Simulation summary

SiC [P63mc], P on Si's site at the Si core of the Frank partial of vacancy type, 4H polytype, Burgers vector 1/4[0001], line along ⟨11-20⟩, fault plane (0001), lowest core structure found, one defect per 12.3 Å of line
functional: HSE06 on r2SCAN geometries
remark: not checked against measurements
most stable charge state at the dislocation core with the Fermi level at mid-gap: 1 e
most stable charge state in the bulk with the Fermi level at mid-gap: 1 e
ε(+1/0) − E_VBM,bulk at the core: 1.78 eV
ε(0/-1) − E_VBM,bulk at the core: 2.00 eV